DFT results

With PBE+D3(BJ), we obtain for a sheet of SbBr3 (C2/m) (1 layer) a mean nearest-neighbor separation of 2.829 angstrom, a thickness excluding van der Waals radii of 3.302 angstrom and an a-axis length of 6.991 angstrom.